{"formula": "initially bare amorphous HfO2, after adsorbing 15.1 HF per nm²", "case": "1.20 nm² cell", "xc": "r2SCAN+rVV10", "remark": "a rebuilt layer, which a real surface needn't reach; one patch of a glass that a learned potential made", "mean length of the intact back bonds to O before the modification (lifted surface Hf bonded to 6 F of the added atoms) [Å]": 2.194, "mean length of the intact back bonds to O after the modification (lifted surface Hf bonded to 6 F of the added atoms) [Å]": 2.158}